[HSE06] Ga2N8Sc3Y3 in R3m: density = 5.661 g/cm³, mean distance to the nearest neighbour = 2.270 Å, lattice constant a = 3.255 Å, lattice constant c = 62.62 Å, mean distance from the Ga site to its 6 nearest neighbours = 2.210 Å
[r2SCAN] ordered Sn0.5Ge0.5Se in P4/mmm: density = 5.844 g/cm³, mean distance to the nearest neighbour = 2.915 Å